Simulation summary

When Hf migration by the vacancy mechanism in MoSi2 (I4/mmm) (on Mo's site, paired with a vacancy of Mo) is calculated with RPBE on r2SCAN geometries (remark: not checked against measurements; an upper bound; activation energies built on it missed their lab check), the migration barrier (within the (001) plane) is 5.67 eV, the upper bound on the migration barrier (in all three dimensions) is 8.24 eV and the top of the highest hop in which the guest moves (above the lowest guest-vacancy pair) is 3.87 eV.
When vacancy-mediated migration of Mg in molybdenum mononitride (Pnma) (on the Mo site, paired with a V_Mo, axes b < c < a) is calculated with RPBE on r2SCAN geometries (remark: not checked against measurements; the perfect host can distort, which makes this less sure; a structure wasn't relaxed in its final electronic state; activation energies built on it missed their lab check), the migration barrier (along [010]) is 2.87 eV, the upper bound on the migration barrier (within the (100) plane) is 2.95 eV, the upper bound on the migration barrier (in all three dimensions) is 3.40 eV and the top of the highest hop in which the guest moves (above the lowest guest-vacancy pair) is 1.48 eV.
When diffusion of Ag-site Al via Ag vacancies in fcc silver (path: the lowest for long-range travel) is calculated with RPBE, the migration barrier is 0.42 eV.
We ran r²SCAN on vacancy-mediated migration of Mn in molybdenum phosphide (P6̄m2) (P-site substitutional–vacancy pair, vacancy also on the P site) (remark: not checked against measurements; an upper bound; activation energies built on it missed their lab check) and found that its migration barrier (within the (001) plane) is 1.84 eV, its upper bound on the migration barrier (in all three dimensions) is 3.47 eV and its top of the highest hop in which the guest moves (above the lowest guest-vacancy pair) is 0.88 eV.
When vacancy-mediated migration of Ga in zirconium nitride (Fm3̄m) (N-site substitutional–vacancy pair, vacancy also on the N site) is calculated with RPBE on r2SCAN geometries (remark: not checked against measurements; activation energies built on it missed their lab check), the migration barrier (in all three dimensions) is 2.98 eV and the top of the highest hop in which the guest moves (above the lowest guest-vacancy pair) is 2.98 eV.
When vacancy-mediated migration of Bi in Ti₂CN (I4₁/amd) (ordered-alloy cell, substitutional defect at Ti as a complex with a Ti monovacancy) is calculated with optB86b-vdW on r2SCAN geometries (remark: not checked against measurements; activation energies built on it missed their lab check), the migration barrier (in all three dimensions) is 4.23 eV.
We ran HSE on La diffusing interstitially in zinc-blende ZnS (F4̄3m) (path: the lowest for long-range travel, charge +3) (remark: not checked against measurements) and found that its migration barrier is 0.85 eV, its migration volume (positive if pressure raises the barrier) is 3.1 Å³, its slope of the migration barrier with tensile biaxial strain in the (001) plane (minimum over orientations) is -15 meV/%, its slope of the migration barrier with tensile biaxial strain in the (001) plane (maximum over orientations) is -8 meV/%, its slope of the migration barrier with tensile strain under uniaxial stress along [110] (minimum over orientations) is -43 meV/% and its slope of the migration barrier with tensile strain under uniaxial stress along [110] (maximum over orientations) is 31 meV/%.
We ran r²SCAN on Ca migration by the vacancy mechanism in RuAl (Pm-3m) (on Al's site, paired with a vacancy of Al) (remark: not checked against measurements; an upper bound; activation energies built on it missed their lab check) and found that its migration barrier (in all three dimensions) is 3.78 eV and its top of the highest hop in which the guest moves (above the lowest guest-vacancy pair) is 2.50 eV.
We ran GGA-PBEsol on diffusion of the interstitial N along the coincidence interface of tetragonal MoSi2(110) with Ta-terminated WC-type TaN(0001) (matched at 4:9 surface cells, rotated by 0.1°, TaN strained by 2.8% and 2.5%) (remark: the same calculation in r2SCAN missed its lab check; an idealized interface) and found that its migration barrier (along [-111]) is 2.17 eV, its migration barrier (in the plane, perpendicular to [-111]) is 2.39 eV, its migration barrier in the easiest direction minus the bulk's is 1.23 eV and its migration barrier in the easiest direction minus the bulk's, plus the segregation energy is -2.91 eV.
When diffusion of the interstitial H along the coincidence interface of Si-terminated NiSi2(111) with Ta-terminated WC-type TaN(0001) (periodic interface cell with 7:12 surface cells, 10.9° between the lattices, TaN strain -1% × -1%) is calculated with GGA-PBEsol (remark: the same calculation in r2SCAN missed its lab check; an idealized interface), the migration barrier (along [-101]) is 1.11 eV, the migration barrier (along [1-21]) is 1.11 eV, the migration barrier in the easiest direction minus the bulk's is 0.70 eV and the migration barrier in the easiest direction minus the bulk's, plus the segregation energy is -0.96 eV.
When Pt diffusing interstitially in wurtzite zinc oxide (path: the lowest for long-range travel within one plane, charge 0) is calculated with r²SCAN (remark: not checked against measurements), the migration barrier is 1.30 eV.
We ran GGA-PBEsol on Si diffusing interstitially in cubic yttrium oxide (Ia3̄) (path: the lowest for long-range travel, charge 0) (remark: not checked against measurements) and found that its migration barrier is 1.24 eV.
We ran optB86b-vdW on r2SCAN geometries on vacancy-mediated migration of Ca in zirconium (P6₃/mmc) (Zr-site substitutional–vacancy pair, vacancy also on the Zr site) (remark: not checked against measurements) and found that its migration barrier (in all three dimensions) is 0.71 eV, its top of the highest hop in which the guest moves (above the lowest guest-vacancy pair) is 0.19 eV and its solute-vacancy binding energy (positive if they attract) is 0.24 eV.